crystal; case; functional; remark; result
gas-phase ligand exchange Cu(Me-amd) + AlH3 → CuH + AlH2(Me-amd); Me-amd: N,N'-dimethylacetamidinate; PBE0-D3(BJ)//ωB97X-D3(BJ); not checked against measurements; reaction enthalpy at 298 K -156.5 kJ/mol
amorphous TiO2 film surface with an areal OH density of 4.1/nm²; reaction O-H* + MoOCl4 → O-MoOCl3* + HCl, 1.46 nm² cell; optB88-vdW//r2SCAN+rVV10; "not checked against measurements; one patch of a glass that a learned potential made"; "reaction energy (from the separated reactants to the adsorbed products) -1.23 eV; reaction energy (from the separated reactants to the separated products) -0.79 eV; desorption energy of the gaseous product 0.43 eV"